Compound; Space group; System; Method; Remark; Result
monoclinic CdSn5Te6; C2/m, #12; biaxially strained by +2% in the (001) plane; BLYP; -; mean atomic volume 36.2 Å³/atom
trigonal SrMnWO6; P312, #149; -; r2SCAN; -; "elastic constant C33 119.7 GPa; elastic constant C44 41.55 GPa; largest local spin magnetic moment μ_spin 2.645 Bohr magnetons; Voigt-Reuss-Hill Poisson ratio ν_VRH 0.304; speed of sound (longitudinal, polycrystalline) 5.489 km/s; aggregate shear-wave velocity VS 2.913 km/s"
rhombohedral Ni5CuSb2; R-3m, #166; R-3m-ordered, unlike-pair fraction 100%; r2SCAN; -; "cell length a 4.162 Å; cell parameter along the c axis 20.47 Å; density 9.743 g/cm^3; mean NN distance 2.536 Å"
monoclinic CrWN2; Cm, #8; -; OFR2; doubtful: it includes the strain energy of another functional's geometry; enthalpy of formation -0.59 eV atom⁻¹